Calculated properties

Q: What does r²SCAN give for TlNiCrS3 in P2_1/m?
A: The N(E_F) with SOC is 0.22 per eV per atom.

Q: What does r²SCAN give for La2MgPt3P4 in P-4m2?
A: The N(E_F) with SOC is 0.27 per eV per atom and the spin-orbit-corrected cohesive energy E_coh is 4.97 eV per atom.

Q: What does r²SCAN give for Au in R-3m?
A: The N(E_F) with SOC is 0.29 per eV per atom.

Task: estimate the r²SCAN result for Ta4MnRu3 in Pmmm.
Answer: N(E_F) with SOC 0.82 per eV per atom and spin-orbit-corrected cohesive energy E_coh 6.75 eV per atom

Task: estimate the r²SCAN result for HfZr12Bi3 in Pmmm.
Answer: N(E_F) with SOC 1.21 per eV per atom

Task: estimate the r²SCAN result for W2Mo in I4/mmm.
Answer: N(E_F) with SOC 0.42 per eV per atom

Task: estimate the r²SCAN result for WFe2Ni6 in C2/m.
Answer: N(E_F) with SOC 0.89 per eV per atom and spin-orbit-corrected cohesive energy E_coh 4.87 eV per atom

Task: estimate the r²SCAN result for NiPt3 in P4/mmm.
Answer: N(E_F) with SOC 0.79 per eV per atom and spin-orbit-corrected cohesive energy E_coh 5.09 eV per atom

Task: estimate the r²SCAN result for Sr2SnN2 in Cmce.
Answer: N(E_F) with SOC 0.05 per eV per atom

Q: What does r²SCAN give for ScNi9Sb2 in P4/mmm?
A: The N(E_F) with SOC is 0.37 per eV per atom.

Task: estimate the r2SCAN+rVV10 result for InTi3Te6 in P2_1/m.
Answer: N(E_F) with SOC 0.41 per eV per atom

Q: What does r²SCAN give for HfRh5 in Cmmm?
A: The N(E_F) with SOC is 1.17 per eV per atom and the spin-orbit-corrected cohesive energy E_coh is 5.87 eV per atom.

Task: estimate the r²SCAN result for Au8Ga in Immm.
Answer: N(E_F) with SOC 0.30 per eV per atom

Q: What does r²SCAN give for InGa2Sn2 in I4/mmm?
A: The N(E_F) with SOC is 0.34 per eV per atom.

Q: What does r2SCAN+rVV10 give for Ba2Pt2Sb in C2/c?
A: The N(E_F) with SOC is 0.61 per eV per atom.

Q: What does r²SCAN give for HfRhSi in Pnma?
A: The N(E_F) with SOC is 0.64 per eV per atom and the spin-orbit-corrected cohesive energy E_coh is 6.43 eV per atom.

Task: estimate the r²SCAN result for Ag5SbO4 in C2/m.
Answer: N(E_F) with SOC 0.12 per eV per atom

Q: What does r²SCAN give for Sc4AuC2Bi in P-6m2?
A: The N(E_F) with SOC is 0.40 per eV per atom.

Task: estimate the r²SCAN result for Hf4Co2In5 in P2/m.
Answer: N(E_F) with SOC 0.28 per eV per atom

Q: What does r²SCAN give for RhPtAs in F-43m?
A: The N(E_F) with SOC is 0.62 per eV per atom.

Task: estimate the r²SCAN result for Fe2RhPt2 in C2/m.
Answer: N(E_F) with SOC 0.63 per eV per atom and spin-orbit-corrected cohesive energy E_coh 5.19 eV per atom

Task: estimate the r²SCAN result for Ba4Hg3Tl in I4/mmm.
Answer: N(E_F) with SOC 0.64 per eV per atom

Task: estimate the r2SCAN+rVV10 result for LiAg2NpCl8 in P2/m.
Answer: N(E_F) with SOC 0.29 per eV per atom

Q: What does r²SCAN give for La2Mg4FePt in Amm2?
A: The N(E_F) with SOC is 0.50 per eV per atom and the spin-orbit-corrected cohesive energy E_coh is 3.35 eV per atom.

Q: What does r²SCAN give for Sc6SnAs2Te3 in C2/m?
A: The N(E_F) with SOC is 0.44 per eV per atom.

Task: estimate the r²SCAN result for MnPt4 in I4/m.
Answer: N(E_F) with SOC 0.99 per eV per atom and spin-orbit-corrected cohesive energy E_coh 5.10 eV per atom

Q: What does r2SCAN+rVV10 give for AgGeTeSe in P4mm?
A: The N(E_F) with SOC is 0.36 per eV per atom.

Q: What does r²SCAN give for Zr5GaSb2 in I4/mcm?
A: The N(E_F) with SOC is 0.52 per eV per atom.

Q: What does r²SCAN give for PdIn2Sn2 in I4_1/amd?
A: The N(E_F) with SOC is 0.45 per eV per atom.

Q: What does r²SCAN give for NiRhAuSn in F-43m?
A: The N(E_F) with SOC is 0.65 per eV per atom.

Q: What does r²SCAN give for Hf2Co2Ir in P4/mbm?
A: The N(E_F) with SOC is 0.70 per eV per atom and the spin-orbit-corrected cohesive energy E_coh is 5.98 eV per atom.

Q: What does r²SCAN give for BiTiS2 in R-3m?
A: The N(E_F) with SOC is 0.51 per eV per atom.